First-principles data

DFT-PBEsol gives the band of the rock of CH2 bonded to two C (the higher in wavenumber of 2 such; one mode per cell) at the reacting site after the step Ru(chd)(CO)3 → Ru(chd)(CO)2* + CO (chd = 1,3-cyclohexadiene) on hydroxylated α-cristobalite SiO$_{2}$(101) (single silanols, 4.9 OH/nm²) (cell covering 1.6 square nanometres) (remark: such values missed their lab check in r2SCAN+rVV10; the product may have lower forms) a harmonic frequency of 997 1/cm.